ordered In0.5Al0.5Sb (Pmn21, No. 31) was studied in r2SCAN, where its mean atomic volume equals 32.1 Å³/atom.

SiGeO4 (P1) (+1% biaxial strain in the (100) plane) was studied in HSE06, where its theoretical band gap E_g equals 6.38 eV.

Co4Ge (I4/m, No. 87) was studied in PET-OMat-S (machine-learned potential), where its mean atomic volume equals 11.2 Å³/atom.

Within PBEsol, Hf2TiC2 (R-3m, No. 166) is found to have a C33 of 322.2 GPa, a C44 of 51.03 GPa, a ħω_p (directional average) of 3.374 eV, a free-carrier plasma energy in the ab plane of 3.661 eV, a Drude plasma energy ħω_p along the c axis of 2.709 eV and a (ρλ)_avg over directions of 18.37 10⁻¹⁶ Ω m².

Within PBEsol, Zr2MgAl (Pmmm, No. 47) (with the lattice vectors of Zr2ZnAl) is found to have an EPC constant λ of 0.451 and a mean free path l_e of conduction electrons at room temperature of 4.952 nm.

Within rVV10, TeAsI (P63mc, No. 186) is found to have a bulk modulus K of 28 GPa.

aluminum arsenate (I-4, No. 82) (with the lattice vectors of AlPO4) was studied in HSE06@PBE, where its theoretical minimum direct energy gap equals 6.711 eV.

Within MVS, Ru4PtNi (Cmmm, No. 65) is found to have an average DOS within approximately ±0.2 eV of the Fermi level of 0.969 states/eV per atom.